DFT results

r2SCAN+rVV10 run on Tl2Se2O7 (No. 15) finished: ΔEf = -0.81 eV per atom
r2SCANh run on Sr7Cu16SnO24 (No. 25) finished: ΔEf = -1.47 eV per atom
r2SCAN+rVV10 run on KCa2Zn2C6Cl (No. 156) finished: ΔEf = -0.48 eV per atom
DFT-r2SCAN run on RuB144O23 (No. 156) finished: ΔEf = -0.70 eV per atom
DFT-r2SCAN run on Zn4TeSeS2 (No. 82) finished: ΔEf = -0.81 eV per atom
DFT-r2SCAN run on Lu2Y2ScGe3 (R-3m) finished: ΔEf = -0.89 eV per atom
DFT-r2SCAN run on Ga8Sn3O16 (P-3m1) finished: ΔEf = -1.89 eV per atom
HSE06+D3 run on CsZnAlTe3 (No. 17) finished: ΔEf = -0.75 eV per atom
DFT-r2SCAN run on TaNb2Re3 (No. 6) finished: ΔEf = -0.22 eV per atom
r2SCAN+rVV10 run on Al2GeSb2SiO12 (No. 35) finished: ΔEf = -2.40 eV per atom
r2SCAN+rVV10 run on Sr2CdAs2 (No. 36) finished: ΔEf = -1.00 eV per atom
r2SCAN+rVV10 run on Ir2AsP3 (P21) finished: ΔEf = -0.72 eV per atom
r2SCAN+rVV10 run on TiSe3 (P21/m) finished: ΔEf = -0.97 eV per atom
DFT-r2SCAN run on Cu3PSe3S (No. 31) finished: ΔEf = -0.25 eV per atom
DFT-r2SCAN run on Sc3Ni8Pt (No. 160) finished: ΔEf = -0.49 eV per atom
DFT-r2SCAN run on Li2B6C15N3 (No. 189) finished: ΔEf = -0.35 eV per atom
DFT-r2SCAN run on PtSn4 (No. 68) finished: ΔEf = -0.22 eV per atom
DFT-r2SCAN run on CaPoO3 (No. 161) finished: ΔEf = -1.98 eV per atom
DFT-r2SCAN run on Rb6W2O9 (No. 87) finished: ΔEf = -2.14 eV per atom
DFT-PBEsol run on MoCrAl3Si (No. 7) finished: ΔEf = -0.23 eV per atom
r2SCAN+rVV10 run on LaCuTeSe (No. 156) finished: ΔEf = -1.31 eV per atom
DFT-r2SCAN run on In2Zr6C3S6 (No. 162) finished: ΔEf = -1.31 eV per atom
r2SCAN+rVV10 run on KSc3O5 (No. 11) finished: ΔEf = -3.50 eV per atom
DFT (LDA) run on HfPt5In (No. 123) finished: ΔEf = -0.77 eV per atom